compound  space group  system  theory  remark  result
monoclinic FeCd<sub>13</sub>  C2/m  +3% uniaxial strain along [010], other dimensions held  DFT (PBEsol)  -  electronic DOS in a window of about ±0.4 eV centered on the Fermi energy 0.409 states/eV per atom; degree of spin polarisation around E<sub>F</sub> -21.29 %; largest local magnetic moment (spin contribution) 2.271 μB; uniaxial stress (+ tensile, − compressive) 1.732 GPa
rhombohedral ordered Al<sub>0.2</sub>Ga<sub>0.8</sub>As  R3m  -  MACE-MPA-0 (machine-learned potential)  -  compression modulus 69 GPa
trigonal FePtNi  P3m1  -0.5% biaxial strain in the (0001) plane  WC  -  magnetization M 1.24 μ_B/atom
trigonal TiTaSe<sub>4</sub>  P-3m1  -  r2SCAN+rVV10  -  electronic DOS in a window of about ±0.2 eV centered on the Fermi energy 0.413 states/eV per atom
hexagonal Ir<sub>3</sub>Co<sub>3</sub>Al<sub>2</sub>  P-6m2  -  revPBE  -  magnetization M 0.48 μ_B/atom
cubic Cu<sub>2</sub>AuAl  Fm-3m  at 2.5 GPa  DFT (PBEsol)  -  frequency of the lowest Γ-point optical mode (negative values denote imaginary frequencies) 161.9 cm-1
cubic PbSrTiZrO<sub>6</sub>  F-43m  on the lattice of BaSrTiZrO6  DFT (PBEsol)  -  ⟨d<sub>NN</sub>⟩ 2.156 angstrom; mean distance between the lead site and the 12 closest atoms 2.864 angstrom
cubic CsPbF3  Pm-3m  -  hybrid DFT (HSE06)  -  theoretical minimum direct band gap 3.754 eV
orthorhombic ordered Na<sub>0.5</sub>Li<sub>0.5</sub>InSe<sub>2</sub>  C222<sub>1</sub>  -  DFT (PBEsol)  -  formation energy per atom -0.77 eV per atom
tetragonal Sr<sub>2</sub>FeVO<sub>6</sub>  P4/mmm  -  PET-OMat-S (machine-learned potential)  without LO-TO splitting  ω<sub>max</sub>(Γ) 628 cm-1
sarcopside-type Ni<sub>3</sub>P<sub>2</sub>O<sub>8</sub>  -  +3% uniaxial strain along [010]  LAK  -  largest local magnetic moment (spin contribution) 1.742 μB
tetragonal ordered Cd<sub>0.2</sub>Zn<sub>0.8</sub>Te  I-4m2  +0.5% uniaxial strain along [001]  bond-order (force field)  -  cell volume per atom 28.6 Å3/atom
rhombohedral ordered InGa<sub>0.5</sub>Al<sub>0.5</sub>O<sub>3</sub>  R3  +1.6% biaxial strain in the (0001) plane  PBE0@PBE  -  theoretical energy gap 3.88 eV
trigonal ordered In<sub>0.5</sub>Ga<sub>1.5</sub>BN<sub>3</sub>  P3m1  -  DFT (PBEsol)  -  directionally averaged hole effective mass (harmonic mean) 0.717 m_0
monoclinic ordered In<sub>0.375</sub>Ga<sub>0.375</sub>Al<sub>0.25</sub>N  Cm  -3% biaxial strain in the (100) plane  PET-MAD-S 1.6 (machine-learned potential)  -  cell volume per atom 12.1 Å3/atom
MnP-type NiSi  Pnma  -2.4% biaxial strain in the (010) plane  DFT (LDA)  doubtful  E<sub>strained</sub> − E<sub>unstrained</sub> 8.273 meV/atom